First-principles data

formula	space group	case	theory	remark	result
SiH₃/Rh(211)	-	surface cell area 1.07 nm²	optB88-vdW//rev-vdW-DF2	at best metastable in rev-vdW-DF2	E_f per adsorbate at 0.9 nm⁻² (average, referenced to SiH₄(g) and H₂(g)) -2.31 eV
methylated amorphous SiO₂ with 2.8 × 10¹⁴ Si-CH₃/cm² and 1.4 × 10¹⁴ OH/cm² (SiOCH model)	-	Co(CO)3(NO) adsorbed, A = 1.45 nm², P = 10 Pa	transition-state theory on rev-vdW-DF2//r2SCAN+rVV10	not checked against measurements; one patch of a glass that a learned potential made; the slab may have a lower form	log10 of the equilibrium fractional coverage by the intact molecule at 250 °C, ignoring reactions -9.8
amorphous In-Ga-Zn oxide (In:Ga:Zn = 1:1:4)	-	O atom (bonded to 1 In and 3 Zn; 2.73 Å from the defect) at interstitial H (charge -1; as H on metal; nearest metals Ga at 1.6 Å, In at 2.2 Å, Zn at 2.5 Å, In at 3.4 Å and Ga at 3.5 Å)	DFT (r2SCAN)	such values missed their lab check; a learned potential made the glass; usually not the lowest form at this charge; includes a lasting rearrangement of the glass	electric quadrupole coupling constant C_Q of the O-17 nucleus -2.14 MHz; ηQ 0.79
Si–O bond-breaking reaction in H₃PO₄-assisted aqueous hydrolysis of a low-k organosilicate, modeled by the Si(CH₃)(OH)₂-OSi(OH)₃ cluster	-	direct reaction in 1 M etchant without forming an adduct, 3 extra explicit solvent waters	ωB97M-V/SMD//B3LYP-D4	this method missed its lab check; the change with temperature is unreliable	Gibbs energy of activation at 80 °C taken as the largest increase from the reactants or any preceding minimum 99.0 kJ mol⁻¹; log10 of the Eyring rate constant per bond (s⁻¹) at 80 °C and 1 M etchant -1.8; Gibbs energy of activation at 160 °C taken as the largest increase from the reactants or any preceding minimum 118.5 kJ mol⁻¹; log10 of the Eyring rate constant per bond (s⁻¹) at 160 °C and 1 M etchant -1.3
diamond cubic Si	Fd-3m	interstitial Pd, charge 0	DFT (r2SCAN)	such values missed their lab check; one k-point can split like atoms by about 0.3 eV; the frozen core may make Si's shifts 10 to 20% too large	initial-state ΔBE(Si 2p) vs. defect-free crystal (single atom at r = 2.4 Å from defect center) 0.13 eV; Si 2p core-electron binding energy shift ΔCEBE referenced to defect-free bulk (initial-state model, mean of 3 atoms at a distance of 2.5 Å from the defect centre) 0.13 eV; Si 2p core-electron binding energy shift ΔCEBE referenced to defect-free bulk (initial-state model, mean of 3 atoms at a distance of 2.7 Å from the defect centre) 0.11 eV; Si 2p core-electron binding energy shift ΔCEBE referenced to defect-free bulk (initial-state model, mean of 3 atoms at a distance of 2.8 Å from the defect centre) 0.10 eV; Si 2p core-electron binding energy shift ΔCEBE referenced to defect-free bulk (initial-state model, mean of 5 atoms at a distance of 4.5 Å from the defect centre) 0.00 eV
MoCl5 adsorbed on amorphous Si2N2O with 1.7 NH2, 3.4 OH and 3.4 NH per nm²	-	coverage 0.85 per nm², intact	rev-vdW-DF2//r2SCAN+rVV10	not checked against measurements; one small patch, and a learned potential made the glass; the surface is metastable, as it has a lower form; a bond of the surface opens	energy of adsorption, negative when adsorption is favorable -1.26 eV
layer-doped t-ZrO₂ (P42/nmc, Sr cation fraction 6.25%, adjacent cation planes parallel to the polar phase's ac plane filled in succession, charge compensated by vacancies on 3.12% of the O sublattice)	-	unstrained Zr₃₀Sr₂O₆₂ supercell	hybrid DFT (HSE06)	not checked against measurements	mean high-frequency relative permittivity 4.62
oxygen vacancy defect in an amorphous Al₂O₃ capacitor with top and bottom TaN(001) electrodes and 4.8 more oxygen atoms per nm²	-	site in the amorphous Al₂O₃ film with 3 Al bonds, 7.8 Å from the electrode's outermost plane at interface 2, 8.0×10¹³ cm⁻²	DFT (r2SCAN)	one site in one model; not checked against measurements	E_form (EF = electrode Fermi level, μ referenced to molecular O₂) 6.89 eV; gettering energy of this site's O into interior interstitial sites of the electrode (negative = favorable) 5.89 eV; E(O moved to nearer interface) − E(O at this site) 3.65 eV
the reaction CCHCHC(C)CHC* → CCHCHCCHC* + C* on Ir(111)	-	-	harmonic transition-state theory on rev-vdW-DF2	this method missed its lab check on barriers; the saddle is mainly another motion than the bond's breaking	log10 of the forward rate coefficient in s⁻¹ at 200 °C -2.2; log10 of the forward rate coefficient in s⁻¹ at 300 °C 0.4; log10 of the forward rate coefficient in s⁻¹ at 400 °C 2.3; log10 kb (s⁻¹ per site, unit coverages) at 300 °C 0.5
glassy Ga₂O₃	-	Ga atom (bonded to 4 O; 3.60 Å from the defect) at an O vacancy holding one H (charge -1; as H on metal; the missing O was bonded to 3 Ga; nearest metals Ga at 1.7 Å, Ga at 1.9 Å, Ga at 2.2 Å, Ga at 2.7 Å and Ga at 3.2 Å)	DFT (r2SCAN)	not checked against measurements; a learned potential made the glass; metals trap two of the electrons, and in HSE06 such forms are almost never as stable as charge +1; without the cell's charged background, about 0.2 eV higher per unit of positive charge; with the core hole its sign may differ	initial-state chemical shift of the Ga 1s binding energy from its mean in the defect-free film 0.18 eV; initial-state Ga 1s core-level binding energy shift relative to the same atom in the defect-free structure 0.06 eV
Si₃Ge:Te (P-4m2, 4.17% of Si sites, [Te] = 1.5×10²¹ cm⁻³)	-	ordered alloy, periodic array of neutral dopants, site beside 2 Si and 2 Ge, at the undoped r2SCAN lattice, site symmetry mm2, no spin-orbit coupling	HSE06 on r2SCAN geometries	not checked against measurements; another form is close in energy, and other methods may prefer it	free-electron count per dopant 2
adsorbate-free Co(0001)	-	O atom (bonded to Mo, and to 3 Co of the surface) of intact adsorbed MoO2Cl2, at a coverage of 1.19/nm²	r2SCAN ΔSCF on r2SCAN+rVV10 geometries	its lab check passed, but had no case like this; partly dissociated, with a bond stretched by over 18%; at best metastable, as a reacted form is lower	O 1s core-level binding energy relative to EF (calibrated against one experimental peak) 530.42 eV
(11-23) twin boundary in corundum Al2O3	-	-	DFT (r2SCAN)	not checked against measurements	W_sep (to plain, relaxed crystal faces) 2.76 J/m²; W_sep (perfect crystal, cleaved on the boundary planes) 4.32 J/m²
interstitial F at the (103)[010] symmetric tilt grain boundary in C11b WSi2	-	most stable site, one solute atom per 1.00 nm²	DFT (r2SCAN)	-	nearest Si neighbour distance from the F solute 1.63 Å; nearest W neighbour distance from the F solute 2.04 Å; F solute charge from Bader analysis -0.98 e; V_Vor(F solute) 11.0 Å^3
polar Pca2₁ phase of HfO₂ with 9.38 cat.% Co and compensating vacancies on 4.69% of O sites	-	relaxed lattice parameters and positions (zero stress), one Hf₂₉Co₃O₆₁ SQS, no configurational averaging	DFT-PBEsol	not checked against measurements	calculated E_gap (counting any defect levels) 0.1 eV
adsorbate-free W(110)	-	surface W atom (bonded to 10 W, and to F of the adsorbate; 0.1 Å above the adsorbate-free surface's top heavy atom; one of 4 alike) beside reacted F2 (split into 2 × F (on W)), at a coverage of 0.88/nm²	r2SCAN on r2SCAN+rVV10 geometries	other products may be lower	atoms-in-molecules (AIM) charge on W in the ground state 0.26 e; W Bader charge (core-hole state, incl. hole charge) -0.29 e